Crystal, Symmetry, Theory, Theoretical E_g [eV]
SrZnOS, Cmcm, HSE06 hybrid DFT, 3.6
Mg3Au2Pb, "P4/mmm, No. 123", HSE06 hybrid DFT, 0.0
In2SnTe, "I-42d, No. 122", HSE06 hybrid DFT, 0.3
Ag3PaCl8, "C222, No. 21", HSE06 hybrid DFT, 2.6
TiMn3Ga2C2, "P3m1, No. 156", r2SCAN meta-GGA, 0.0
AgAs15, "P-1, No. 2", r2SCAN+rVV10, 0.7
Ra3Rh(CN)3, "P6_3/m, No. 176", r2SCAN meta-GGA, 0.5
LaMgPt4, F-43m, r2SCAN meta-GGA, 0.0